Calculated properties

crystal, space group, system, theory, result
AlGeTe3, R-3, temperature: 300, r²SCAN+D4, "largest eigenvalue of κ_lat (r2SCAN, phonon BTE, T = 300 K) 5.24 W/(m·K); isotopically pure average lattice thermal conductivity at 300 K (r2SCAN, BTE) 3.92 W/(m·K); Γ_4ph/Γ_total of heat-carrying phonons at 300 K (r2SCAN, BTE) 5.1 %; MFP below which phonons contribute 50% of κ_lat at 300 K (r²SCAN, BTE) 46.6 nm; lattice thermal conductivity κ_a at 300 K from r2SCAN BTE calculations 5.24 W/(m·K); lattice thermal conductivity along the b axis at 300 K (BTE, r2SCAN) 5.24 W/(m·K)"
Ga₄TeSe₃, P6₃mc, -, r²SCAN+rVV10, "largest eigenvalue of κ_lat (r2SCAN, phonon BTE, T = 300 K) 18.13 W/(m·K)"
Lu(SeO₃)Cl, Pnma, -, r2SCAN meta-GGA, "largest eigenvalue of κ_lat (r2SCAN, phonon BTE, T = 300 K) 3.78 W/(m·K)"
Pt₂In₂O₇, Fd3̄m, -, r2SCAN meta-GGA, "largest eigenvalue of κ_lat (r2SCAN, phonon BTE, T = 300 K) 15.87 W/(m·K)"